Calculated properties

rev-vdW-DF2 predicts that the reaction H2* + F* → HF* + H* on Al-terminated Al3Ta(110) has a stretched H–H distance of the dissociating bond in the transition state of 1.63 Å, a H-F bond length in the transition state (forming bond) of 0.96 Å, an imaginary frequency of the transition state (magnitude, rigid slab) of 12 1/cm, a net QTAIM charge on the adsorbate in the transition state of -0.90 e and a zero-point vibrational energy correction to the forward reaction barrier of 0.07 eV.

PBEsol on rescaled r2SCAN geometries gives a freestanding nanowire (growth direction [100], diameter 0.43 nm) of Ir (Fm-3m, No. 225) (4 atoms per repeat, 300 K, current along the wire) (remark: not checked against measurements) a ballistic quantum conductance at ΔE_F = -0.2 eV of 3.18 G₀, a ballistic quantum conductance at ΔE_F = -0.1 eV of 3.33 G₀, a ballistic quantum conductance at ΔE_F = +0.1 eV of 3.44 G₀ and a ballistic quantum conductance at ΔE_F = +0.2 eV of 3.37 G₀.

RPBE-D3//r2SCAN+rVV10 gives COS adsorbed on β-Si3N4(0001) with 6.0 NH2 and 6.0 NH per nm² (coverage 0.67 per nm², intact) (remark: not checked against measurements) an adsorption energy (negative if bound) of -0.26 eV.

rev-vdW-DF2//r2SCAN+rVV10 gives the reaction BuCHCH2 → C6H11* + H* (by C-H scission, with the H going to the surface's N; BuCHCH2 = 1-hexene) on pristine TiN(100) (1.16 nm² cell) (remark: not checked against measurements) a reaction energy from the separated reactants to the adsorbed products of 0.27 eV.

RPBE//rev-vdW-DF2 gives cyclo[C(CH2CH3)(O)CHCHCHCH]* + O* → cyclo[C(CH2CH3)(O)CCHCHCH]* + OH* on Ru(10-15) an energy barrier measured from the isolated adsorbed reactants of 1.90 eV.

scalar-relativistic r2SCAN gives the Cl–Xe pair (neutral atoms, isolated) (lowest electronic state found) a highest occupied molecular orbital energy at a separation of 2 Å of -3.88 eV, a highest occupied molecular orbital energy at a separation of 2.2 Å of -5.13 eV, a highest occupied molecular orbital energy at a separation of 2.4 Å of -6.20 eV, a highest occupied molecular orbital energy at a separation of 2.6 Å of -7.07 eV and a highest occupied molecular orbital energy at a separation of 2.8 Å of -7.57 eV.

RPBE predicts that HfO2 (P21/c, No. 14) (baddeleyite structure, axes a < b < c, β = 100°, in compression along [100], other stresses relaxed) has a true compressive stress at 12% compression of 18.1 GPa, a true compressive stress at 14% compression of 18.0 GPa and a true compressive stress at 16% compression of 16.4 GPa.

DD-PBE0 on HSE06 geometries predicts that a Zr-on-Al substitution in alpha-Al2O3 (R-3c, No. 167) (charge -1, spin 1, about C3 symmetry, nucleus: Zr with 6 O at 2.12 to 2.23 Å, part of the defect and with the most spin) has a local spin population from Voronoi analysis of 1.337 electrons.

rev-vdW-DF2//r2SCAN+rVV10 predicts that the reaction O-H* + O-SiHCl2* → (O)2SiHCl* + HCl (later ligand exchange; following O-H* + SiHCl3 → O-SiHCl2* + HCl; the grafted Si is bonded to one O of the surface) on amorphous InGaZnO4 with a surface OH concentration of 6.9 per nm² (1.16 nm² cell) (remark: r2SCAN+rVV10 missed its lab check on barriers; may be largely strain; one patch of a glass that a learned potential made; the saddle covers only part of the step) has an activation energy of 0.63 eV and a reverse barrier height with respect to the products in their adsorbed state of 0.83 eV.

DFT (r2SCAN) predicts that the Si adatom on Mo/Si-terminated A15 Mo3Si(211) (ideal cut, lowest-energy termination) (remark: this method missed its lab check on pure metals' adatoms; a lower path may exist; this ideal face wouldn't be stable in equilibrium) has an E_m (∥ [01-1]) of 1.63 eV.

PBEsol + Boltzmann transport gives PdSc (Pm-3m, No. 221) (remark: the same calculation in r2SCAN missed its lab check) an intrinsic (phonon-limited) resistivity ρ at 295 K of 11.6 micro-ohm cm, an intrinsic (phonon-limited) resistivity ρ at 373 K of 14.7 micro-ohm cm and an intrinsic (phonon-limited) resistivity ρ at 673 K of 25.6 micro-ohm cm.

r2SCAN on HSE06 geometries gives a C–Mg defect pair (C(O)–Mg(Si)) in quartz (SiO2) (P3221, No. 154) (charge 0, spin 1, about C1 symmetry, nucleus: O with 1 C at 1.35 Å, 1 Si at 1.69 Å and 1 Mg at 2.13 Å, 1.35 Å from the atom with the most spin) (remark: the ground state is unsure) a ¹⁷O nuclear quadrupole coupling e²Qq/h of -8.54 MHz and a local spin population from Voronoi analysis of 0.177 electrons.

r2SCAN+rVV10 predicts that a 4-atom Ag cluster on Cu(111) (lowest heaped or upright form) has a shortest intracluster Ag–Ag distance of 2.73 Å, a shortest distance to a surface Cu atom of 2.57 Å, a Bader net charge on the supported cluster (positive = electron-deficient) of 0.03 e, a sum of the Hirshfeld spin moments of the cluster atoms of 0.0 Bohr magnetons and an adhesion energy of the cluster to the support, without cluster relaxation energy (positive = attractive) of 6.59 eV.

r2SCAN+rVV10 gives ZnMe2 adsorbed on bare β-Ga2O3(010) (coverage 0.73 per nm², reacted: split into ZnCH3 (on O) and CH3 (on Ga), 1 Zn-C bond opened) (remark: not checked against measurements; the surface is metastable, as it has a lower form; other products may be lower) a ΔE_ads, reactive, from the gas phase (exothermic < 0) of -3.05 eV.

ωB97X-D3(BJ) gives gaseous Hf(NHSiH2NHSiH2N(CH3)2)(N(CH3)2)3 a molecular dipole moment of 2.86 D.

DFT (r2SCAN) predicts that ZnO (P63mc) with Zr on 2.78% of the Zn sites (1.2×10²¹ cm⁻³) (periodic array of neutral dopants, at the undoped r2SCAN lattice, no spin-orbit coupling) (remark: not checked against measurements) has a ΔE_VBM (doped minus undoped, host cores aligned) of -0.002 eV, a fraction of spectral weight preserved at the valence band edge of 83 %, a projection of the VBM state onto Zr of 0.1 %, a host-core-aligned shift of the conduction band minimum (CBM) with doping of -0.041 eV, a spectral weight P_Km(k) of the conduction band edge state of 97 % and a proportion of the CBM wavefunction residing on Zr of 1.1 %.

CCSD(T)//ωB97X-D3(BJ) gives the gas-phase dissociative ionization e⁻ + EtC≡CEt → CH3CH2CC⁺ (rearranged) + C2H5 + 2 e⁻ (parent molecule: 3-hexyne) a 0 K thermochemical threshold energy of 13.17 eV.

DFT (r2SCAN) gives a Zn atom (bonded to 5 O; 2.45 Å from the defect) at interstitial H (charge -1; as a hydroxyl; nearest metals Ga at 2.3 Å, Zn at 2.5 Å, In at 2.7 Å, In at 2.8 Å and Zn at 2.8 Å) in amorphous In-Ga-Zn oxide (In:Ga:Zn = 2:1:1) (remark: such values missed their lab check; a learned potential made the glass; it may ionize in a larger cell; metals trap two of the electrons, and in HSE06 such forms are almost never as stable as charge +1; includes a lasting rearrangement of the glass) a C_Q(⁶⁷Zn) of -10.8 MHz and an electric field gradient asymmetry parameter of 0.77.

DFT (r2SCAN) predicts that a Ga–C defect pair (Ga(Si)–C(i)) in Si (net spin 1 μB at charge 0 and 0 μB at charge -1, in a metastable form at charge 0) (remark: such values missed their lab check) has an energy released on relaxing charge state 0 from the equilibrium geometry of charge state -1 to its own of 0.08 eV, a Huang–Rhys factor S for relaxation in charge state 0 from the geometry of charge state -1 of 3.0, a ħω_eff, charge state q = 0, along the 0/-1 configuration coordinate of 28 meV, an energy released on relaxing charge state -1 from the equilibrium geometry of charge state 0 to its own of 0.09 eV, a Huang–Rhys factor S for relaxation in charge state -1 from the geometry of charge state 0 of 3.1 and a ħω_eff, charge state q = -1, along the 0/-1 configuration coordinate of 28 meV.

LAK on r2SCAN geometries predicts that an In atom (bonded to 4 O; 3.42 Å from the defect) at interstitial H (charge +1; as a hydroxyl; nearest metals Ga at 2.4 Å, Zn at 2.5 Å, Zn at 2.6 Å, Zn at 2.8 Å and Ga at 2.9 Å) in amorphous In-Ga-Zn-O (In:Ga:Zn = 1:1:2) (remark: such values missed their lab check, which had only other elements; a learned potential made the glass) has a ¹¹⁵In NMR quadrupolar coupling parameter C_Q of 132 MHz.

rev-vdW-DF2 predicts that adsorbed WH2 on W(110) (remark: this method missed its lab check) has a ΔE_f vs. W(s) and H2(g) of -0.16 eV.

r2SCAN + Landauer transport predicts that sulfur impurity at the Σ5 (210)[001] symmetric tilt boundary in fcc rhodium (interstitial, 6.19 solute atoms per nm²) (remark: this method missed its lab check on pure metals' clean boundaries; the solute changed the boundary's structure; may not be converged) has a solute-induced increase in specific grain boundary resistance of 0.544 fΩ m², a specific resistance (resistance × area) of 0.852 fΩ m², an average probability of electron reflection of 66.7 % and a Landauer conductance per unit area of 0.7831 ×10¹⁵ S/m².

scalar-relativistic Hartree-Fock gives an isolated pair of neutral Ne and Bi atoms (lowest electronic state found, head-on collision, by centre-of-mass energy) (remark: not checked against measurements) a minimum internuclear distance at a collision energy of 300 eV of 0.778 Å, a minimum internuclear distance at a collision energy of 1000 eV of 0.544 Å and a minimum internuclear distance at a collision energy of 3000 eV of 0.3712 Å.

ωB97M-V without VV10//ωB97X-D3(BJ) gives gaseous BHF2 (name: difluoroborane) (remark: not checked against measurements) an isotropic static electronic polarizability of 2.48 Å^3.